Computed values

When gaseous Si(OH)(OtBu)2⁻ (singlet, anion of: bis(tert-butoxo)(hydroxo)silicon) is calculated with ωB97X-D3(BJ), the Hirshfeld charge on Si is 0.04 e, the Hirshfeld (stockholder) charge of coordinated OH is -0.27 e, the least positive Hirshfeld charge on one tert-butoxo ligand is -0.39 e and the most positive Hirshfeld charge on one tert-butoxo ligand is -0.38 e.